Simulation summary

1. initially bare monoclinic HfO2(-111), after adsorbing 10.7 HCl per nm², 1.31 nm² cell: RPBE//r2SCAN+rVV10 (remark: a rebuilt layer, which a real surface needn't reach) vacuum potential energy step change from the unmodified surface, relative to the deep-slab potential 2.05 eV